Simulation summary

compound, symmetry, system, method, result
cubic PdAsS, "P2₁3, No. 198", -, r2SCAN, magnetic moment per atom 0.0 μ_B/atom
Hf3NbTc2Ge3, Amm2, -, PBEsol, magnetic moment per atom 0.0 μ_B/atom
hexagonal Ca₄Mg₃H₁₄, "P-62m, No. 189", -, r2SCAN+rVV10, cell volume per atom 11 Å³/atom
trigonal LuCuTe₂, "P3m1, No. 156", "temperature: 600, bands: hse06, carriers: electrons, doping: 20", r2SCAN's bands fitted to HSE06's (with spin-orbit coupling), "electronic band gap used (HSE06 hybrid functional, spin-orbit effects included) 0.95 eV"